Ge2CO2 (#119), biaxial ε_∥ = +1%, (001) plane by PBE+D3 -> energy relative to the unstrained structure 2.036 meV per atom, average in-plane stress (tensile positive) 2.612 GPa
zinc-blende GaN (F-43m), +1.5% uniaxial strain along [111] by LDA -> energy relative to the unstrained structure 2.946 meV per atom, applied uniaxial stress (σ > 0 for tension) 5.584 GPa
HfVO4 (#65), under uniaxial strain of -1.5% in the [001] direction by PET-OMat-S (machine-learned potential) -> energy relative to the unstrained structure 2.619 meV per atom, applied uniaxial stress (σ > 0 for tension) -4.912 GPa
SnSi3 (#115), biaxial ε_∥ = -1.5%, (001) plane by r²SCAN -> energy relative to the unstrained structure 4.933 meV per atom, average in-plane stress (tensile positive) -2.264 GPa
Sb2SeTe2, isolated sheet, biaxially strained in plane by +1.5% by PET-OMat-S (machine-learned potential) -> energy relative to the unstrained structure 3.065 meV per atom, average in-plane stress (tensile positive) 1.006 N/m
Hg2STe (#156), under uniaxial strain of -2% in the [0001] direction by PBEsol -> energy relative to the unstrained structure 2.358 meV per atom, applied uniaxial stress (σ > 0 for tension) -1.184 GPa
Föppl-structure dilithium peroxide, biaxial ε_∥ = +1.5%, (0001) plane by r²SCAN -> energy relative to the unstrained structure 2.401 meV per atom, average in-plane stress (tensile positive) 3.382 GPa
barium iron tantalate (#123), biaxial ε_∥ = -1%, (001) plane by PET-OMat-S (machine-learned potential) (remark: not the ground state) -> energy relative to the unstrained structure 2.705 meV per atom, average in-plane stress (tensile positive) -3.182 GPa